| crystal | space group | functional | result |
|---|---|---|---|
| Na$_3$LuF$_6$ | R3 | PBEsol | bulk modulus 41 GPa |
| HfV3Si2C2 | P3m1 | HSE06 | average volume per atom 12.0 Å3/atom |
| Sr$_3$Al$_2$SnGe | Imm2 | r2SCAN | lowest optical phonon frequency at Γ (imaginary shown as negative) 59.02 cm^-1 |
| Sr$_2$LuBiO$_6$ | Fm-3m | r2SCAN | density 7.309 g cm⁻³; avg. NN distance r$_{NN}$ 2.255 Å; a-axis lattice constant 8.413 Å; mean Sr–neighbor distance (12 nearest neighbors) 2.975 Å |